DFT results

r²SCAN+rVV10 run on SiO2 (001) (I-42d) on Ni (100) (remark: this method missed its lab check) finished: static permittivity of the film's bulk crystal along the normal = 4.02, electronic permittivity of the film's bulk crystal along the normal = 2.21
r²SCAN+rVV10 run on cubic HfO2 (110) on body-centered cubic W (110) (remark: this method missed its lab check) finished: static permittivity of the film's bulk crystal along the normal = 31.9, electronic permittivity of the film's bulk crystal along the normal = 4.93
r²SCAN+rVV10 run on LaOBr (001) on body-centered cubic W (100) (remark: this method missed its lab check) finished: static permittivity of the film's bulk crystal along the normal = 11.1, electronic permittivity of the film's bulk crystal along the normal = 4.27
r²SCAN+rVV10 run on Pnma YAlO3(001) on Im-3m W(110) (remark: this method missed its lab check) finished: static permittivity of the film's bulk crystal along the normal = 17.1, electronic permittivity of the film's bulk crystal along the normal = 3.94